AsS2 [C2, no. 5]
functional: LDA
calculated band gap: 1.62 eV

hexagonal SrNiO3 [P63/mmc], at 6 GPa
functional: evGW@r2SCAN
calculated band gap: 3.98 eV

Ta2W4Mo [R-3m, no. 166], +2.4% uniaxial strain along [0001]
functional: LDA
calculated band gap: 0.00 eV

Ga2Al3As4Sb [Imm2, no. 44]
functional: LAK
calculated band gap: 1.34 eV

Ca6Y2O [Fm-3m, no. 225]
functional: HSE06
calculated band gap: 0.00 eV

YLuAl2O6 [P-3m1, no. 164]
functional: PBEsol
calculated band gap: 3.47 eV

kyanite (Al2SiO5), +1% biaxial strain in the (001) plane
functional: DD-r2SCANH
remark: doubtful: a label or description may not fit the structure that was computed
calculated band gap: 9.58 eV
experiment: unstrained Al2SiO5 (kyanite, P-1): band gap 9.4 eV (300 K, normal-incidence specular reflectance)

Fe6In2SnPb3 [Imm2, no. 44], at 3 GPa
functional: PBEsol
remark: not the ground state
calculated band gap: 0.00 eV

Ag3PO4 [P-43n], +1.6% uniaxial strain along [001]
functional: HSE06
calculated band gap: 1.79 eV

Fe3Pb [P4mm, no. 99]
functional: PBEsol
remark: not the ground state; doubtful: it relaxed to a cell whose proportions differ from the given one's by over 8%
calculated band gap: 0.00 eV

Sb2Ga3As5 [Imm2, no. 44]
functional: r2SCANh
calculated band gap: 1.20 eV

ScRhSnAl4 [P4/mmm, no. 123], -1% biaxial strain in the (100) plane
functional: HISS
calculated band gap: 0.00 eV